- gaseous AlF3(OH2): PBE0-D3(BJ) magnitude of the dipole moment 5.36 D, HOMO energy level -10.69 eV, theoretical HOMO–LUMO gap 9.27 eV, zero-point correction 87.9 kJ/mol, standard molar entropy at 298 K 341 J/(mol K), strongest IR band position (harmonic) 900 cm^-1
- fluorinated m-HfO2(-111) with 18.3 F/nm², reaction Hf(hfac)* + F* + Hhfac(g) → Hf(hfac)2* + HF(g) at a top Hf atom (originally bonded to already come out onto the surface, 6.3 Å from its site, and has 6 F), rebuilt surface geometry, in-plane cell area 1.31 nm²: rev-vdW-DF2//r2SCAN+rVV10 (remark: not checked against measurements; crowded by its periodic images; the surface has many rebuilt forms, and lower ones may exist; the surface is metastable, as it has a lower form) reaction energy ΔE for taking up the ligand -0.82 eV
- gaseous Rh(CH3)Cl2: ωB97X-D3(BJ) net dipole moment 1.52 D
- gas-phase reaction Cu(dmamp) → Cu + dmamp, dmamp: 1-dimethylamino-2-methyl-2-propoxo: PBE0-D3(BJ) Cu-O bond length to the leaving ligand in the reactant 1.862 Å, Cu-N bond length to the leaving ligand in the reactant 2.050 Å, Wiberg-Mayer bond order to the leaving group (total) 0.69, Q_Bader(L), L = leaving ligand, reactant geometry -0.57 e, unrelaxed electronic dissociation energy 313 kJ/mol
- SiBr2CH3(a) → SiBrCH3(a) + Br(a) on the Si-terminated (112) face of the tetragonal polymorph of MoSi2: optB88-vdW//rev-vdW-DF2 (remark: not checked against measurements) reaction energy at infinite separation of the adsorbed species -0.29 eV
- adsorbate-free Si(001)-2×1 with one Sb atom on the nearest crystallographically similar top site not bonded to the site, reaction BH3(g) → BH2* + H* (dissociative adsorption) at the two atoms of one dimer (bare Si and bare Si), in-plane supercell area 2.36 nm²: RPBE//r2SCAN+rVV10 (remark: r2SCAN+rVV10 missed its lab check on barriers) activation energy with respect to the adsorbed reactant 0.07 eV, apparent barrier referenced to separated reactants -1.60 eV, reverse activation energy 0.06 eV
- aqueous species TeO(OH)5⁻, octahedral coordination, spin singlet: B3LYP-D4/C-PCM with no outer waters d(Te–O_oxo) 1.851 Å, minimum tellurium–oxygen bond length to an OH ligand 1.999 Å, length of the longest tellurium–hydroxide bond 2.021 Å
- a-SiO2 in the dried state (surface concentration of free OH: 1.4/nm²) with Si sites that are strained and exposed, GeCl4 adsorbed, at a gas pressure of 10 Pa, in a 1.45 nm² simulation cell: transition-state theory on optB88-vdW//r2SCAN+rVV10 (remark: not checked against measurements; one patch of a glass that a learned potential made; the slab has a lower form) log10(equilibrium coverage) of the molecularly adsorbed species at 250 °C, as a fraction of sites and with reactions neglected -5.7
- monoclinic HfO2, complex of hydrogen at an interstitial site and fluorine at an interstitial site (H_{i}–F_{i}), μ_tot(q = 0) = 0 μB, μ_tot(q = -1) = 1 μB: hybrid DFT (HSE06) (remark: one charge is never the lowest (negative U)) ΔQ (0/-1) 2.35 amu^½ Å, largest single-atom relaxation between charge states 0 and -1 0.19 Å
- SiH3SiHSiH3* dissociation to SiH3SiH* + SiH3* on Mo3Si(110)-Si: r2SCAN+rVV10//rev-vdW-DF2 (remark: not checked against measurements; an adsorbate has partly split) reaction energy at infinite separation of the adsorbed species -0.92 eV
- gaseous C7H8N (SMILES Cc1ccc([NH])cc1): ωB97M-V//ωB97X-D3(BJ) (remark: not checked against measurements) EA (adiabatic) 1.44 eV
- Al3 Zr4 (P6/mmm, hexagonal), antisite–interstitial pair (Al_Zr + Zr_i), minimum-energy arrangement from the configurations searched: DFT (r2SCAN) defect relaxation volume (112-site supercell) 20.1 Å^3
- sp²-bonded amorphous BN, one Xe atom, at rest in the deepest energy well of a single cell, centered 3.22 Å from the closest atom of the undisturbed matrix, with a closest contact of 3.23 Å between Xe and B: r2SCAN+rVV10 (remark: the glass is a bond-switching model) guest harm. vib. freq. (highest, glass fixed) 80 cm^-1, 2nd highest harmonic vibrational wavenumber of the guest in the rigid glass 40 cm^-1, 3rd highest harmonic frequency of the guest (host atoms fixed) 40 cm^-1
- amorphous In-Ga-Zn oxide (In:Ga:Zn = 4:1:1), O atom (neighbours In at 2.05 Å (which has 5 O), In at 2.07 Å (5 O), In at 2.14 Å (4 O); 2.44 Å from the defect) at an O vacancy (charge 0; the missing O was bonded to 4 In; nearest metals In at 1.6 Å, In at 2.0 Å, In at 2.2 Å, In at 2.6 Å and Ga at 3.7 Å), 1 eV broadening, energy scale calibrated to ZnO's measured peak: r2SCAN with a full core hole (remark: not checked against measurements; a learned potential made the glass; it may ionize in a larger cell) peak absorption cross section at the oxygen K edge (1st peak out of 4) 1.07 Mb, O K-edge XAS peak cross-section (peak 2 of 4) 0.72 Mb, O K-edge XAS peak height (absolute cross section, 3rd of 4 peaks) 0.56 Mb, absolute height of the 4th of 4 oxygen K-edge XAS peaks 0.49 Mb
- interstitial Sr atom in amorphous hydrogenated silicon carbonitride, a-SiCN:H, containing 39 at.% H, q = 0, cell-to-cell mean: HSE06 on r2SCAN geometries (remark: not checked against measurements; the glass is a bond-switching model; a lower path may be missing) effective migration barrier over 10 Å, measured from the lowest site 2.64 eV
- a-InGaZnO4 cooled at a rate of 270 × 10¹² K/s, O atom (bonded to 1 Ga and 2 Zn; 3.47 Å from the defect) at interstitial H (charge +1; as a hydroxyl; nearest metals Ga at 2.3 Å, Zn at 2.5 Å, Zn at 2.6 Å, Ga at 2.6 Å and Zn at 2.8 Å): DFT (r2SCAN) (remark: such values missed their lab check; a learned potential made the glass; includes a lasting rearrangement of the glass) ¹⁷O C_Q 4.30 MHz, η_Q 0.68
- gaseous Si(NMe2)3(OCH2CF3): PBE0-D3(BJ) interatomic distance between the central silicon atom and the nitrogen atom of the ligand 1.710 Å, interatomic distance between the central silicon atom and the oxygen atom of the ligand 1.663 Å, intrinsic atomic orbital charge on the central Si 1.56 e, QTAIM charge on the central Si 3.18 e
- Cu (Fm-3m, cubic), W_Cu–S_Cu defect pair, 108-site supercell, pair separation 5.02 Å, ideal site separation 5.05 Å, 1 common host neighbor: DFT (r2SCAN) change in total relaxation volume on association of the two defects -0.1 Å^3, maximum displacement d_max of the host atoms 0.05 Å, net Bader charge of tungsten 0.56 e, closest W-Cu contact 2.55 Å, displacement of W from the ideal lattice site 0.00 Å, net Bader charge of sulfur -0.76 e
- CH2CHCHCH2O* dissociation to CH2CHCHCH2* + O* at the (211) surface of rhodium: harmonic transition-state theory on rev-vdW-DF2 (remark: this method missed its lab check on barriers) log10(k_1/s⁻¹), forward step, T = 200 °C 5.6, log10(k_1/s⁻¹), forward step, T = 300 °C 7.0, log10(k_1/s⁻¹), forward step, T = 400 °C 8.0, log10 of the reverse rate coefficient in s⁻¹ per surface site at 300 °C, for unit coverages of the reacting species -1.1
- gaseous Fe(C4H6)(CO)⁻, quartet, anion of: (butadiene)(carbonyl)iron: ωB97M-V//ωB97X-D3(BJ) (remark: the doublet is spin-contaminated, so the true gap may differ much) E_elec(S = 1/2) − E_elec(S = 3/2) 0.36 eV
- the reaction tmeda* → CH3N(CH3)CH2CHN(CH3)CH3* + H* on Al/Co-terminated CoAl(110), tmeda: tetramethylethylenediamine: optB88-vdW//rev-vdW-DF2 (remark: the same calculation in rev-vdW-DF2 missed its lab check; the barrier may be too low, as DFT didn't follow the whole path) E_a from the adsorbed reactant 0.73 eV, transition-state level on the energy profile, with the gas-phase reactant as zero -0.75 eV
- amorphous multicomponent oxide with In, Ga and Zn cations in a mole ratio of 1:3:2, In atom (neighbours O at 2.11, 2.12, 2.17, 2.20, 2.23 and 2.48 Å; nearest metal Ga at 3.01 Å; 5.54 Å from the defect) at an O vacancy (charge +1; the missing O was bonded to 2 Ga and 1 Zn; nearest metals Ga at 1.7 Å, Zn at 2.9 Å, Ga at 3.0 Å, Ga at 3.1 Å and Ga at 3.3 Å): LAK on r2SCAN geometries (remark: not checked against measurements; a learned potential made the glass; the isotropic part lacks core polarization; this form is never the stable one in HSE06) A_iso(¹¹⁵In) 47.7 MHz, principal ¹¹⁵In hyperfine coupling constant of least magnitude 46.2 MHz, intermediate-magnitude principal value of the ¹¹⁵In hyperfine tensor 46.3 MHz, principal ¹¹⁵In hyperfine coupling constant of greatest magnitude 50.6 MHz
- fluorinated anatase TiO2(101) at 10.3 F/nm², ligand transfer F* + Si(CH3)4 → CH3* + SiF(CH3)3, which hands CH3 to a top Ti atom (originally bonded to 4 O and 2 F), 1.16 nm² slab cell: transition-state theory on HSE06-D3(BJ)//r2SCAN+rVV10 (remark: r2SCAN+rVV10 missed its lab check on barriers) log10 k (k in s⁻¹) at 150 °C, starting from the adsorbed state -12.7, log10 k (k in s⁻¹) at 250 °C, starting from the adsorbed state -8.1, log10 k (k in s⁻¹) at 350 °C, starting from the adsorbed state -4.9
- Si3Ge (P-4m2) with P on 12.5% of the Ge sites (1.5×10²¹ cm⁻³), ordered alloy, periodic array of neutral dopants, at the undoped r2SCAN lattice, no spin-orbit coupling: DFT (r2SCAN) (remark: not checked against measurements) band velocity at E_F normalised to the undoped value after correction for band folding by the dopant array 0.98, unfolded-band spectral weight at k_F 94 %, P character of the band at the Fermi surface 7.9 %, pre-doping band weight on the replaced atom at E_F 4.4 %